DFT results

DFT (LDA) run on trigonal CrPCl (P3m1) finished: ΔHf = -0.44 eV per atom